Calculated properties

Ru2PtNiAl4 in P4mm, tetragonal by DFT-HSE06 (remark: without LO-TO splitting) → highest Γ-point phonon frequency 407 cm^-1